DFT results

## monoclinic ZrO$_{2}$, N atom occupying an O lattice site (N$_{O}$), charge 0, spin 1/2, on the O site with 3 Zr at a mean 2.09 Å, about C1 symmetry, nucleus: Zr with 6 O at 2.07 to 2.28 Å and 1 N at 2.12 Å, 2.12 Å from the atom with the most spin
PBEsol on HSE06 geometries results
remark: this charge is never the stable one; the isotropic part is numerically unsure by about 3 MHz; the isotropic part lacks core polarization
isotropic hyperfine parameter a for zirconium-91: 11.1 MHz